| crystal | case | theory | remark | adsorbed-product state energy with respect to the isolated reactants [eV] |
|---|---|---|---|---|
| amorphous HfO<sub>2</sub> with 6.7 OH/nm² | reaction HfCl4 → HfCl3* + Cl* at a full inhibitor layer of imidazole (bound by imidazole + OH* → C3H3N2* + H2O; 3.3 per nm²), 1.19 nm² periodic slab model | HSE06-D3(BJ)//r2SCAN+rVV10 | not checked against measurements; one patch of a glass that a learned potential made | -2.02 |